Simulation summary

We ran r²SCAN+rVV10 on 1L PtTe₂ on a Cu(110) electrode and found that its ΔE_vac on adding the sheet is 0.078 eV. We ran r²SCAN+rVV10 on 1L MoS₂ on an Ag(110) electrode and found that its ΔE_vac on adding the sheet is 0.353 eV. When 1L Sb₂Te₃ on a Tl(0001) electrode is calculated with r²SCAN+rVV10, the ΔE_vac on adding the sheet is 0.597 eV. We ran r²SCAN+rVV10 on 1L α-In₂Se₃ (octahedral In down) on an In(101) electrode and found that its ΔE_vac on adding the sheet is -0.119 eV. We ran r²SCAN+rVV10 on 1L WS₂ on an Ir(110) electrode and found that its ΔE_vac on adding the sheet is -0.267 eV. We ran r²SCAN+rVV10 on 1L SnSe₂ on an AuAl₂(111) electrode (remark: the sheet didn't stay whole) and found that its ΔE_vac on adding the sheet is 0.737 eV. When 1L GaSe on a Rh(110) electrode is calculated with r²SCAN+rVV10, the ΔE_vac on adding the sheet is -0.284 eV. We ran r²SCAN+rVV10 on 1L MoSSe (Se side down) on an Ir(110) electrode and found that its ΔE_vac on adding the sheet is 0.288 eV. When monolayer WSe2 on Rh(110) is calculated with r²SCAN+rVV10, the ΔE_vac on adding the sheet is -0.271 eV. When 1L antimonene on a Mg(101̄0) electrode is calculated with r²SCAN+rVV10 (remark: the sheet didn't stay whole), the ΔE_vac on adding the sheet is 0.533 eV. We ran r²SCAN+rVV10 on 1L WS₂ on a Ga(010) electrode and found that its ΔE_vac on adding the sheet is -0.009 eV. We ran r²SCAN+rVV10 on 1L MoSe₂ on a 1T-TaSe₂ electrode and found that its ΔE_vac on adding the sheet is -0.095 eV.